Computed values

Compound, Symmetry, System, Method, Remark, Anisotropic component (A∥ − A_iso)/2 of the ⁹¹Zr hyperfine tensor [MHz]
monoclinic ZrO2, P21/c, "S on O's site, charge +1, spin 1/2, on the O site with 3 Zr at a mean 2.09 Å, about C1 symmetry, nucleus: Zr with 6 O at 2.06 to 2.27 Å and 1 S at 2.45 Å, 2.45 Å from the atom with the most spin", PBEsol on HSE06 geometries, this charge is never the stable one; the isotropic part lacks core polarization, -3.34
ordered Hf0.5Zr0.5O2, Pc, "O-site S, polar orthorhombic phase, Hf and Zr in alternate (001) planes, charge -1, spin 1/2, on the O site with 1 Hf and 2 Zr at a mean 2.11 Å, about C1 symmetry, nucleus: Zr with 7 O at 2.09 to 2.22 Å, 3.19 Å from the atom with the most spin", HSE, "hardly checked against measurements for such a metal; the orbital term is left out, and may be large; the isotropic part lacks core polarization", -5.89